First-principles data

formula & symmetry & case & theory & result \\
\hline
SnTeF6 & Fdd2 & - & a learned potential, harmonic, on a structure that the potential relaxed and DFT didn't & lowest optical phonon at Γ (negative if imaginary) by a learned potential 22 cm⁻¹; highest phonon at Γ without the LO shift by a learned potential 675 cm⁻¹; lowest phonon among the waves that double the cell (negative if imaginary) by a learned potential 23 cm⁻¹; most imaginary phonon (negative, or 0 if there is none) by a learned potential 0 cm⁻¹; top of the phonon spectrum by a learned potential 675 cm⁻¹; mean phonon frequency by a learned potential 242 cm⁻¹ \\
Sr3PbO4 & Pm-3m & - & HSE06 & calculated band gap 2.2 eV \\
CaIn2N2 & P63/mmc & carriers: both & HSE06 & electron mass in HSE06, in the lightest direction 0.11 mₑ; electron mass in HSE06, in the heaviest direction 0.19 mₑ; density-of-states mass of the electrons in HSE06 0.15 mₑ; assured density-of-states mass of the electrons in HSE06 0.15 mₑ; complexity factor of the electrons in HSE06 1.0; assured complexity factor of the electrons in HSE06 1.0 \\
SrBeP2 & P21/m & temperature: 300 & Boltzmann equation in PET-OMAD (on a structure that the potential relaxed and DFT didn't) & free path beyond which half of the heat is carried at 300 K by the Boltzmann equation in a learned potential 28.2 nm \\